{"formula": "LuNaTe2", "sg": "No. 164", "xc": "DFT-r2SCAN", "density [g/cm³]": 6.10, "energy above competing phases [meV/atom]": 8, "cohesive energy [eV/atom]": 3.98}
{"formula": "Si: silicon with 1 Ni, 1 P and 2 H added, and 2 Si removed, structure fb778c", "xc": "Our DFT code (PBEsol)", "energy from the start [eV]": -0.39}
{"formula": "NNi3", "sg": "No. 182", "xc": "DFT-r2SCAN", "net magnetic moment [μB per atom]": 0.00}
{"formula": "Ac2TeS2", "sg": "P-3m1", "xc": "r2SCAN+rVV10", "net magnetic moment [μB per atom]": 0.00}
{"formula": "B4Lu2Ru5", "sg": "No. 69", "case": "(010) facet", "xc": "RPBE", "barrier to splitting gaseous N2 in RPBE [eV]": 0.00, "barrier to splitting adsorbed N2 in RPBE [eV]": 0.99, "transition-state energy for splitting N2 in RPBE [eV]": -0.11, "adsorption energy of whole N2 in RPBE [eV]": -1.10, "energy of N2's fragments side by side in RPBE [eV]": -1.44}
{"formula": "CHf4Ni2", "sg": "No. 227", "xc": "DFT-r2SCAN", "net magnetic moment [μB per atom]": 0.00}
{"formula": "MgH2F4", "sg": "Fdd2", "case": "(010) surface", "xc": "r2SCAN+rVV10", "surface energy [J/m²]": 0.43}
{"formula": "GaAs:C ([C] = 10^15.5 cm⁻³, growth temperature 550 °C, anion share 0.6)", "xc": "VASP (PBEsol)", "remark": "in holes, at the solubility limit", "log10 of the doping limit per cm³": 16.40}
{"formula": "LaPPt", "sg": "No. 194", "xc": "r2SCAN+rVV10", "net magnetic moment [μB per atom]": 0.00}
{"formula": "vacancy on a four-coordinated site in the polar phase of HfO2 for Δμ(O) = −2 eV", "xc": "VASP (PBEsol, Makov-Payne)", "depth of the first electron [eV]": 1.94, "optical depth of the first electron [eV]": 3.09, "correlation energy U [eV]": 0.190, "binding energy [eV]": 0.000}
{"formula": "Ir4Cu2B3", "sg": "Immm", "xc": "DFT-r2SCAN", "volume [Å³ per atom]": 11.6}
{"formula": "CrO4Zn", "sg": "No. 63", "xc": "r2SCAN+rVV10", "formation energy [eV per atom]": -1.81}
{"formula": "Rb2AgCl3", "sg": "Pnma", "xc": "r2SCAN+rVV10", "calculated band gap [eV]": 3.49}
{"formula": "Pd2SrY", "sg": "No. 123", "xc": "DFT-r2SCAN", "density [g/cm³]": 6.90, "energy above competing phases [meV/atom]": 39, "cohesive energy [eV/atom]": 4.26, "states at Fermi level [per eV per atom]": 0.50}
{"formula": "KLaS2", "sg": "No. 166", "xc": "PET-OMat, on slabs that it relaxed and DFT didn't", "mean surface energy of the equilibrium shape, from slabs that a learned potential alone relaxed [J/m²]": 0.34, "share of the equilibrium shape on its main form of face, from slabs that a learned potential alone relaxed [%]": 90, "flatness of the equilibrium shape, from slabs that a learned potential alone relaxed": 1.04, "elongation of the equilibrium shape, from slabs that a learned potential alone relaxed": 1, "sphericity of the equilibrium shape, from slabs that a learned potential alone relaxed": 0.83}
{"formula": "BNbNi", "sg": "No. 63", "xc": "DFT-r2SCAN", "density [g/cm³]": 8.11, "cohesive energy [eV/atom]": 6.35, "states at Fermi level [per eV per atom]": 0.41}
{"formula": "SrAc3", "sg": "Pm-3m", "case": "(111) surface", "xc": "DFT-PBE", "work function [eV]": 2.85}
{"formula": "NbN/AlN/GaN heterostructure at −0.5% strain with a 6-monolayer barrier and In in plane 4 of the channel", "xc": "Our DFT code (PBE)", "remark": "planes in order from the GaN", "least buckling of a nitride plane [Å]": 0.59, "depth of the electron gas [Å]": 8.04}
{"formula": "AlNiTh", "sg": "No. 189", "xc": "DFT-r2SCAN", "volume [Å³ per atom]": 19.3}
{"formula": "CuLiO2", "sg": "No. 67", "xc": "r2SCAN+rVV10", "formation energy [eV per atom]": -1.27}
{"formula": "F4InLi", "sg": "No. 60", "xc": "DFT-HSE06", "calculated band gap [eV]": 6.69}
{"formula": "InNaO4Sn", "sg": "No. 62", "xc": "r2SCAN+rVV10", "density-of-states mass of the electrons [mₑ]": 0.27, "electron mass in the lightest direction [mₑ]": 0.25, "electron mass in the heaviest direction [mₑ]": 0.30, "electrons' distance to the next band at their edge [eV]": 1.95, "density-of-states mass of the holes [mₑ]": 10.64, "hole mass in the lightest direction [mₑ]": 1.01}
{"formula": "ThOsSi3", "sg": "I4mm", "case": "(110) surface", "xc": "DFT-r2SCAN", "work function [eV]": 4.09}
{"formula": "LiPtAlSi", "sg": "F-43m", "xc": "DFT-r2SCAN", "density [g/cm³]": 7.94, "energy above competing phases [meV/atom]": 146, "cohesive energy [eV/atom]": 4.49, "states at Fermi level [per eV per atom]": 0.11}
{"formula": "WS2:Nb ([Nb] = 10^20.7 cm⁻³, growth temperature 600 °C, anion share 0)", "xc": "Our DFT code (r2SCAN)", "remark": "in holes, at the solubility limit", "log10 of the doping limit per cm³": 19.52}
{"formula": "Na3MoO3N", "sg": "Pmn21", "xc": "DFT-r2SCAN", "net magnetic moment [μB per atom]": 0.00}
{"formula": "BaO7P2Sr", "sg": "No. 4", "xc": "r2SCAN+rVV10", "density [g/cm³]": 3.92, "cohesive energy [eV/atom]": 5.87}
{"formula": "SiO2: α-quartz with 1 N and 1 O added, structure b69cdb", "xc": "Our DFT code (PBEsol)", "energy from the start [eV]": -4.02}
{"formula": "BrCu3S", "sg": "No. 42", "xc": "DFT-r2SCAN", "volume [Å³ per atom]": 16.9}
{"formula": "ClLuSe", "sg": "No. 59", "xc": "r2SCAN+rVV10", "formation energy [eV per atom]": -2.32}
{"formula": "H|Ge1Si1|Cl at −1% strain with 20×10¹² holes per cm²", "xc": "Quantum ESPRESSO (PBE, charged gate)", "Stark shift of the gap [meV]": 17, "capacitance-equivalent thickness [nm]": 1.67}
{"formula": "Ba3O9Sc4", "sg": "No. 148", "xc": "DFT-r2SCAN", "formation energy [eV per atom]": -3.53}